Calculated properties

Cl5 Co1 K1 Mg1 (C2/c)
functional: r2SCAN+U+rVV10
electron mass parallel to the c-axis: 36 m_e

Sr2Rh2Cu3 (C2/m)
functional: r2SCAN
real part of the dielectric constant at a wavelength of 633 nm: -4.1
imaginary part of the dielectric function at 633 nm: 14

Mo3 Si4 Tb2 (P2₁/c)
functional: r2SCAN
real part of the dielectric constant at a wavelength of 633 nm: 6.8
imaginary part of the dielectric function at 633 nm: 20

Cu5Sc5O13 (P1)
functional: HSE06
theoretical band gap: 0.81 eV

Tl2GeTeO6 (R3)
functional: r2SCAN+rVV10
effective mass of electrons in the (001) plane: 0.75 m_e
electron mass parallel to the c-axis: 2.8 m_e

Al1 La2 Pd9 (Cmmm)
functional: r2SCAN
PDOS(E_F) of lanthanum 5d orbitals per eV per atom of La: 0.35
PDOS(E_F) of lanthanum 4f orbitals per eV per atom of La: 0.039
PDOS(E_F) of palladium 4d orbitals per eV per atom of Pd: 0.28
PDOS(E_F) of aluminum 3p orbitals per eV per atom of Al: 0.45

Al1 Cu1 La6 (I4/mmm)
functional: r2SCAN
PDOS(E_F) of lanthanum 5d orbitals per eV per atom of La: 1.00
PDOS(E_F) of lanthanum 4f orbitals per eV per atom of La: 0.11
PDOS(E_F) of copper 3d orbitals per eV per atom of Cu: 0.18
PDOS(E_F) of aluminum 3p orbitals per eV per atom of Al: 0.45

β-YSF
functional: r2SCAN
mean Y Bader volume: 13.7 Å^3
mean S Bader volume: 32.3 Å^3
mean F Bader volume: 13.3 Å^3

Cu7Ag3 (P4/mmm)
functional: r2SCAN
Cu 3d orbital occupancy per atom: 9.8
mean energy of the filled copper 3d states measured from the Fermi level: -2.94 eV
Ag 4d orbital occupancy per atom: 9.9
mean energy of the filled silver 4d states measured from the Fermi level: -4.88 eV

PrGa (Cmcm)
functional: r2SCAN
PDOS(E_F) of praseodymium 5d orbitals per eV per atom of Pr: 1.08
PDOS(E_F) of gallium 4s orbitals per eV per atom of Ga: 0.011
PDOS(E_F) of gallium 4p orbitals per eV per atom of Ga: 0.46

La6 Nb4 O24 Sr5 (C2/c)
functional: r2SCAN
minimum Nb–O interatomic distance: 1.95 Å
minimum La–O interatomic distance: 2.28 Å
minimum Sr–O interatomic distance: 2.49 Å

Ga10 O20 Pd1 Sr3 (C2/m)
functional: r2SCAN
C46: 1.7 GPa

AgNiF2 (R-3m)
functional: r2SCAN+U+rVV10
unscreened free-electron (Drude) plasma energy: 4.15 eV
unscreened plasma energy (minimum over polarisation directions): 0.17 eV
lowest-energy plasmon: 2.68 eV
onset of interband transitions: 0.54 eV
above-plasmon transparency window width: 0.32 eV
plasmonic quality factor −ε_1/ε_2 at 633 nm: 2.9

Cu1 Pd1 Sr1 Zn2 (Imm2)
functional: r2SCAN
abs. cross section per particle volume (small sphere in water, 400–700 nm): 25 μm²/μm³
abs. cross section per particle volume (small sphere in water, 700–1350 nm): 4.0 μm²/μm³

Al2 Pt3 Rh1 (Pmc2₁)
functional: r2SCAN
mean Rh Bader volume: 17.1 Å^3
mean Pt Bader volume: 19.8 Å^3
mean Al Bader volume: 4.7 Å^3

Au2 Ga2 Sc1 Zn2 (R3̄m)
functional: r2SCAN
intraband plasma frequency: 4.94 eV
Fermi-surface rms average of v_F: 7.78 ×10⁵ m/s
product of resistivity and mean free path: 16.2 ×10⁻¹⁶ Ω m²
lowest free-carrier plasma energy: 4.73 eV
maximum plasma frequency: 5.04 eV
resistivity–mean free path product along the best axis: 16.0 ×10⁻¹⁶ Ω m²

C1 Hf1 Nb1 Sn1 (P6₃mc)
functional: r2SCAN
minimum Nb–C interatomic distance: 2.23 Å
minimum Hf–C interatomic distance: 2.25 Å
minimum Nb–Sn interatomic distance: 2.97 Å

C8H2I3NO4Pb (P31)
functional: r2SCAN+rVV10
Pugh ratio (K/G): 2.17
P-wave velocity V_P: 3.12 km/s
S-wave velocity V_S: 1.66 km/s
average sound velocity: 1.86 km/s
Debye temperature θ_D: 220 K
minimum lattice thermal conductivity: 0.56 W/m·K

Hf1 Mo6 Nb5 (Immm)
functional: r2SCAN
real part of the dielectric constant at a wavelength of 633 nm: -3.0
imaginary part of the dielectric function at 633 nm: 20

Cs3 Ho3 Np1 S8 (R3̄m)
functional: r2SCAN+rVV10 shifted to the HSE06 gap
refractive index extrapolated to infinite wavelength: 2.10
electronic part of the relative permittivity (ε_el): 4.42
index of refraction n for 589 nm light: 2.19
Δn (long-wavelength limit): 0.105
optical anisotropy Δn (589 nm): 0.135
Abbe value: 16

Ge3 Si3 Y10 (P6̄2m)
functional: r2SCAN
E_f: -0.86 eV per atom

At4 Ca1 Fr2 (I4/mmm)
functional: r2SCAN+rVV10
DOS effective mass m_d* of the conduction band: 0.26 m_e
effective density of states at the conduction band edge at 300 K: 3.2e+18 cm^-3
energy difference between the first and second conduction bands: 0.44 eV
m_h: 3.0 m_e
m_h* (DOS): 4.4 m_e
N_V (300 K): 2.3e+20 cm^-3

Cs3 Np1 S4 (Cmmm)
functional: HSE06
theoretical band gap: 1.43 eV

Cu1 Ir1 Rh6 (P4/mmm)
functional: r2SCAN
intraband plasma frequency: 5.64 eV
Fermi-surface rms average of v_F: 3.55 ×10⁵ m/s
product of resistivity and mean free path: 6.16 ×10⁻¹⁶ Ω m²
lowest free-carrier plasma energy: 4.92 eV
maximum plasma frequency: 5.96 eV
resistivity–mean free path product along the best axis: 5.62 ×10⁻¹⁶ Ω m²